compound, symmetry, case, theory, remark, result
RuSeTe, "P2₁/c, No. 14", -, DFT-PBEsol, -, K_0 134 GPa
ruthenium bismuth antimonide (RuBiSb), "P2₁/c, No. 14", "(010) facet, 13.6 Å thick", DFT-PBEsol, -, computed E_gap 0.0 eV
niobium germanide (Nb₃Ge₂), "P4/mbm, No. 127", "(100) facet, 10.2 Å thick", r²SCAN+D3(BJ), -, DOS near E_F (about ±0.2 eV) 0.578 states/eV per atom
titanium tungsten boride (TiWB₂), "Amm2, No. 38", "(110) facet, 4.4 Å thick", WC, doubtful: it includes the strain energy of another functional's geometry, γ_surf 3.6 J m⁻²